Computed values

With PBEsol on HSE06 geometries, we obtain for a defect pair of a substitutional aluminum atom and a carbon self-interstitial in diamond (carbon) (charge -2, spin 1/2, about Cs symmetry, nucleus: C with 3 C at 1.40 to 1.43 Å and 1 Al at 1.80 Å, 1.4 Å from the atom with the most spin) an isotropic ¹³C hyperfine coupling constant of -19.4 MHz, a dipolar part of the ¹³C hyperfine interaction, (A∥ − A_iso)/2 of -1.70 MHz and an atomic spin population (Voronoi partitioning) of 0.006 electrons.

Calculations on a defect pair of a gallium dopant on a silicon site and a magnesium dopant on a silicon site in 4H-carborundum (4H polytype, charge 0, spin 3/2, on the hexagonal site of Si and the quasi-cubic site of Si, about Cs symmetry, nucleus: C with 3 Si at 1.86 Å and 1 Mg at 2.17 Å, 3.34 Å from the atom with the most spin) with DD-PBE0 on HSE06 geometries yield an isotropic ¹³C hyperfine coupling constant of 12.6 MHz, a dipolar part of the ¹³C hyperfine interaction, (A∥ − A_iso)/2 of 11.6 MHz and an atomic spin population (Voronoi partitioning) of 0.376 electrons.